Simulation summary

alpha-aluminum oxide in R3̄c, V_O–Ge_Al pair, in the q = -1 charge state
functional: r2SCAN
remark: the vacancy's electrons may be shared out unevenly
q_Bader(Al) for one atom 2.3 Å from the defect center (lower of 2 distinct values at this distance): 1.76 e
Bader charge of one Al atom 2.3 Å from the defect center (higher value of the 2 types at that distance): 2.47 e
2-atom average of the O net atomic charge (Bader) at 2.4 Å from the defect center: -1.62 e
Bader charge of one Al atom 2.5 Å from the defect center: 2.35 e
Bader charge of one O atom 2.5 Å from the defect center: -1.60 e
Bader charge of one O atom 2.6 Å from the defect center: -1.61 e